Calculated properties

We ran RPBE ΔSCF on r²SCAN+rVV10 geometries on a surface Mo atom (bonded to 10 Mo, and to C of the adsorbate; level with the adsorbate-free surface's top heavy atom; one of 2 alike) beside intact adsorbed CpH on bare Mo(110) slab (coverage 0.89 × 10¹⁴ cm⁻²) (remark: its lab check passed, but had no case like this) and found that its core-level Mo 3d5/2 binding energy (from the Fermi level, calibrated to one measured line) is 227.66 eV and its core-level Mo 3d5/2 binding-energy shift (relative to the substrate's own line) is -0.24 eV.
When the second transition state in the aqueous cleavage of the Si-O bond of SiF3-OHf(OH)3 (a cluster model of a silicate of Hf) by HF (3 further explicit waters, etchant at 1 mol/L, associative path; at this point: 2 H transfers) is calculated with ωB97M-V/SMD//B3LYP-D4, the Si-O Wiberg bond order (bond to the leaving group) is 0.72, the intrinsic atomic orbital charge on the central Si is 2.04 e and the intrinsic atomic orbital charge on the leaving O is -0.95 e.
We ran DD-r²SCAN on the Mg_Si–Ge_Si pair in 4H-SiC (hk configuration on Si sites, total magnetic moment 1 μ_B for q = -1 and 0 μ_B for q = -2) (remark: the pair isn't bound at some charges; such values missed their lab check) and found that its emission width at 0 K (electron capture at charge -1) is 0.43 eV and its emission width at 0 K (hole capture at charge -2) is 0.36 eV.
We ran HSE06 + a hydrogenic model with r²SCAN's band mass on germanium-site erbium in alpha-germanium monoselenide (remark: this method missed its lab check; 4f levels left out) and found that its transition level above valence band (+1/0) is 1.36 eV and its transition level below conduction band (+1/0) is 0.01 eV.
When Al2MgO4 [Fd-3m] (spinel, [100] tension, all other stress components relaxed) is calculated with GGA-PBEsol (remark: the same calculation in r2SCAN missed its lab check; in r2SCAN an instability sets in before the peak), the ideal tensile strength (first peak of the true stress) is 24.9 GPa.
When an O vacancy near the interface of amorphous SiO2 on monolayer MoS2 (8.0 Å into the amorphous SiO2 from interface 1, total charge +1, reaction: Si-H-Si → Si-Si + H on a nearby anion) is calculated with r²SCAN+rVV10 + harmonic transition-state theory (remark: one path at one site in one model; may include a change elsewhere in the stack; the products have a lower arrangement; only H's modes are counted; no tunnelling; not checked against measurements), the kinetic isotope effect on the reverse rate, hydrogen over deuterium (at 125 °C) is 4.2 and the kinetic isotope effect on the reverse rate, hydrogen over deuterium (at 400 °C) is 2.4.
When the elementary step RuOF4* → RuF4* + O* on F-covered Ru(0001) with 11.8 preadsorbed F atoms per nm² (simulation cell of 1.02 nm² in the surface plane) is calculated with RPBE//rev-vdW-DF2 (remark: the reactant is unbound in this method, so this means little), the activation barrier from the adsorbed reactant is 3.51 eV.
We ran r²SCAN on Cd_i diffusion in Ta4N3 [I4/mmm] (ordered-vacancy NaCl-type structure) (remark: not checked against measurements; the ideal crystal is unstable in this method) and found that its migration barrier (within the (001) plane) is 3.74 eV, its upper bound on the migration barrier (in all three dimensions) is 5.13 eV and its solution energy at the highest saddle (against bulk Cd) is 12.17 eV.
We ran HISS on an O vacancy near the interface of monoclinic HfO2(001) on amorphous SiO2 (2.2 Å into the amorphous SiO2 from interface 1, total charge 0, reaction: among the atoms of Si-Si + HCl, a step that breaks Si-Si and Cl-H and forms Hf-Cl, Hf-O, Si-Cl, Si-O and Si-H) (remark: one path at one site in one model; a more direct path may be much lower; HSE06 and r2SCAN have different tops; not checked against measurements) and found that its forward barrier is 1.07 eV and its reverse barrier is 3.56 eV.
When the arsenic–nitrogen pair, where arsenic replaces silicon and nitrogen is displaced from the center of a vacant nickel site, in NiSi [Pnma] (MnP-type structure, 96-site supercell, pair separation 3.21 Å, ideal site separation 3.93 Å, 1 shared host neighbour(s), N coordinated by 3 Si and 1 Ni) is calculated with RPBE on rescaled r²SCAN geometries (remark: not checked against measurements; may include binding to the vacancy beside N; the interaction reaches far, so further shells and periodic images may matter), the binding energy (positive if they attract) is 0.112 eV.
We ran r²SCAN on an O atom (bonded to 3 Ga; 3.59 Å from the defect) at an O vacancy holding two H (charge 0; as two H on metals; the missing O was bonded to 2 In and 2 Ga; nearest metals Ga at 2.2 Å, In at 2.3 Å, In at 2.4 Å, Ga at 2.5 Å and In at 3.4 Å) in amorphous indium gallium zinc oxide with an atomic ratio of In:Ga:Zn = 2:3:1 (remark: such values missed their lab check; a learned potential made the glass) and found that its quadrupole coupling C_Q of ¹⁷O is 4.57 MHz and its field-gradient asymmetry η is 0.56.
We ran r²SCAN+rVV10 on antipolar orthorhombic (Pbca) ZrO2 co-doped with 6.25 cat.% Ca and 12.5 cat.% Ta (σ = 0, single SQS configuration, Zr26Ta4Ca2O64) and found that its effective coordination number of O is 3.3 and its mean bond length of O is 2.132 Å.
When an In atom (bonded to 6 O at 2.10 to 2.56 Å) in In-Ga-O in the amorphous phase (In:Ga at. ratio 3:1) (sample 5, generated by quenching, no defect introduced) is calculated with r²SCAN (remark: such values missed their lab check, which had only other elements; a learned potential made the glass), the quadrupole coupling C_Q of ¹¹⁵In is 315 MHz and the field-gradient asymmetry η is 0.22.
We ran PBE0-D3(BJ)//ωB97X-D3(BJ) on the gas-phase oxidative addition Rh(C2H4)Cp + HF → RhH(C2H4)CpF (remark: the same calculation in ωB97M-V missed its lab check on activation energies) and found that its activation enthalpy at 298 K (from separated reactants, singlet path) is 17.8 kJ/mol.
We ran rev-vdW-DF2 on POF3(ads) on Pt(111) (remark: this method missed its lab check on binding energies) and found that its harmonic free energy of adsorption at 10 Pa (200 °C) is 0.83 eV, its harmonic free energy of adsorption at 10 Pa (300 °C) is 1.05 eV and its harmonic free energy of adsorption at 10 Pa (400 °C) is 1.27 eV.
We ran LAK with a full core hole on r²SCAN geometries on an O atom (neighbours Zn at 2.01 Å (which has 4 O), In at 2.09 Å (6 O), In at 2.13 Å (6 O), In at 2.35 Å (6 O)) in In-Zn-O in the amorphous phase (In:Zn at. ratio 5:1) (no defects, quench #1, broadening = 1 eV, energy calibrated to expt. ZnO peak) (remark: not checked against measurements; a learned potential made the glass) and found that its peak cross-section of the O K-edge absorption (1st of 2 peaks) is 0.96 Mb and its peak cross-section of the O K-edge absorption (2nd of 2 peaks) is 0.86 Mb.
We ran r²SCAN ΔSCF on r²SCAN+rVV10 geometries on an N atom (bonded to 3 H, and to Cu of the surface) of intact adsorbed NH3 on bare Cu(100) slab (coverage 0.99 × 10¹⁴ cm⁻²) (remark: not checked against measurements) and found that its core-level N 1s binding-energy shift (relative to N bonded to 3 H in gaseous NH3, after adding the adsorbate-free surface's work function) is -0.72 eV, its initial-state part of the N 1s shift (relative to N bonded to 3 H in gaseous NH3, after adding the adsorbate-free surface's work function) is 2.62 eV and its final-state (screening) part of the N 1s shift (relative to N bonded to 3 H in gaseous NH3, after adding the adsorbate-free surface's work function) is -3.34 eV.
When the H_i–Vac_Al pair in theta-Al2O3 [C2/m] (charge -2, Cs symmetry, atom: the defect's H, with 1 O as neighbours) is calculated with r²SCAN, the distance H···O (to the nearest acceptor that the O-H faces) is 2.18 Å, the distance O···O (to the nearest acceptor that the O-H faces) is 2.97 Å and the angle O-H···O (to the nearest acceptor that the O-H faces) is 138 degrees.
We ran r²SCAN on the Ta_Hf–Mg_Hf pair in ordered Hf0.5Zr0.5O2 [Pc] (chemically ordered alloy, most stable configuration at every charge state) (remark: its two charges lie on unlike sites or axes; not checked against measurements) and found that its transition level above valence band (-1/-2) is 4.25 eV, its pressure coefficient of the transition level's height above the valence band (-1/-2) is 16 meV/GPa and its pressure coefficient of the transition level's depth below the conduction band (-1/-2) is -3 meV/GPa.
When the point defect Bi_Si in Si2CN4 [Aea2] is calculated with HSE (remark: spin-orbit coupling matters here, and is left out; the host's gap may be too narrow; this method missed its lab check), the transition level above valence band (0/-1) is 1.36 eV and the transition level below conduction band (0/-1) is 4.42 eV.
We ran r²SCAN+rVV10 on the etch step *TiF + *O + HF(g) + H2O(g) → *TiF-F + *O-H + H2O(g), where F is shared with Ti (HF splitting its H-F bond over TiF and O, with H2O as the proton's relay) on fluorinated anatase TiO2(101) with 5.2 terminal and 5.2 bridging F per nm² (at a site with one Ti that starts bonded to O at 1.86, O at 1.93, O at 1.93, O at 1.96, O at 2.00 and F at 1.98 Å, 1.16 nm² cell) (remark: the saddle covers only a later part of the step; so low a frequency is only rough) and found that its lower bound on the transition state's imaginary frequency is 86 cm-1.
When β-Ga2O3 (C2/m) with Bi on 1.67% of the Ga sites (6.3×10²⁰ cm⁻³) (periodic array of neutral dopants, site beside 6 O, at the undoped r2SCAN lattice, no spin-orbit coupling) is calculated with TASK on r²SCAN geometries (remark: not checked against measurements), the theoretical mean energy of the Bi s level in the gap (above the valence band edge) is 1.35 eV, the theoretical bottom of the Bi s level in the gap (above the valence band edge) is 1.32 eV, the theoretical top of the Bi s level in the gap (above the valence band edge) is 1.36 eV, the filling of the Bi s level in the gap is 100 % and the share on Bi of the Bi s level in the gap is 28 %.
When aqueous-phase [Au(CH3N5)2(OH)2]+ (square planar, singlet, ligand bound by 2 ring N, protonated at ring N ×2; ligand, in any protonation state: 5-aminotetrazolate) is calculated with ωB97M-V/SMD//B3LYP-D4 with no outer waters, the HOMO energy is -9.945 eV, the LUMO energy (may be a diffuse state) is -0.712 eV, the continuum solvation energy is -297.1 kJ/mol and the dipole moment (about the center of mass) is 0.96 D.
When the C_N–C_B pair in h-BN (at the measured lattice, charge -1, spin 1/2, about C2v symmetry, nucleus: N with 1 C at 1.42 Å and 2 B at 1.44 to 1.46 Å, 1.42 Å from the atom with the most spin, mean of 2 alike) is calculated with DD-PBE0 on HSE06 geometries, the isotropic ¹⁴N hyperfine coupling a is -6.94 MHz, the axial ¹⁴N hyperfine coupling b (A∥ = a + 2b) is 0.08 MHz, the quadrupole coupling eQVzz/h of ¹⁴N is 1.80 MHz and the net spin on the atom (in its Voronoi cell) is 0.009 electrons.
We ran DFT-LDA on Sc-Mo co-doped m-ZrO2 (P21/c), 12.5 cat% Sc and 6.25 cat% Mo (σ = 0, single SQS configuration, Zr26Sc4Mo2O64) (remark: not checked against measurements) and found that its theoretical band gap (counting any defect levels) is 1.8 eV.
When an O atom (neighbours Ga at 1.87 Å (which has 4 O), Ga at 1.92 Å (3 O), Zn at 2.02 Å (4 O), In at 2.31 Å (6 O); 3.04 Å from the defect) at interstitial H (charge -1; as H on metal; nearest metals Ga at 1.5 Å, Zn at 2.3 Å, Ga at 3.1 Å, Ga at 3.2 Å and Ga at 3.2 Å) in amorphous indium gallium zinc oxide with an atomic ratio of In:Ga:Zn = 1:2:1 is calculated with LAK on r²SCAN geometries (remark: such values missed their lab check; a learned potential made the glass; usually not the lowest form at this charge), the quadrupole coupling C_Q of ¹⁷O is 2.23 MHz and the field-gradient asymmetry η is 0.08.
We ran r²SCAN+rVV10 on one Ti atom on free-standing pristine monolayer 1H-WSe2, at 2% biaxial tension (remark: this method missed its lab check; at its deepest site the atom has taken the place of one W, which it pushed off) and found that its binding energy (at its deepest site, against the free atom, positive if bound) is 2.87 eV and its energy relative to bulk Ti (at its deepest site) is 2.00 eV.
We ran rev-vdW-DF2//r²SCAN+rVV10 on the reaction In(OiPr)3* → In vacancy + In(OiPr)3(g) at a top In atom (originally bonded to 6 F) on InF3 surface with (01-12) orientation (lateral cell area of 1.17 nm²) (remark: not checked against measurements; a state may be metastable) and found that its desorption energy of the etch product is 4.29 eV.
When near-interfacial H_i defect in an a-HfO2/a-In2O3 stack (on the a-In2O3 side, 3.2 Å from interface 1, bonds: 1 O at charge +1, 1 In at charge -1) is calculated with HISS (remark: one site in one model; includes a wider rearrangement of the stack; not converged with the cell's size; the same calculation in HSE06 missed its lab check), the effective correlation energy U (charge 0) is -6.58 eV.
When a Ga atom (bonded to 4 O; 3.89 Å from the defect) at interstitial H (charge -1; as H on metal; nearest metals Ga at 1.7 Å, In at 1.9 Å, In at 2.4 Å, Ga at 2.9 Å and Ga at 3.4 Å) in In-Ga-O in the amorphous phase (In:Ga at. ratio 1:2) is calculated with r²SCAN (remark: such values missed their lab check; a learned potential made the glass; usually not the lowest form at this charge; the sign means little, as η is near 1), the quadrupole coupling C_Q of ⁷¹Ga is 11.8 MHz and the field-gradient asymmetry η is 1.
We ran r²SCAN on rutile-phase GeO2 (space group P42/mnm) with 4.17% of the Ge atoms replaced by Ti (1.5×10²¹ cm⁻³) (periodically doped with neutral impurities, r2SCAN cell parameters from before doping, excluding SOC) (remark: not checked against measurements) and found that its dopant scattering potential for electrons (rms matrix element times cell volume, between states 0.73 Å⁻¹ apart and 1.54 eV from the band edge) is 48 eV Å³.
When N2 on bare h-La2O3(0001) (coverage 0.83 × 10¹⁴ cm⁻², molecular state) is calculated with r²SCAN+rVV10, the adsorption energy (negative if bound) is -0.21 eV.